| Formula | Space group | Functional | Density ρ [g/cc] | Decomposition energy ΔEd (compound minus competing phases) [meV per atom] | Cohesive energy (E_coh) [eV per atom] |
|---|---|---|---|---|---|
| TlBi2ReO8 | C2/m | DFT-r2SCAN | 8.62 | 36 | 4.45 |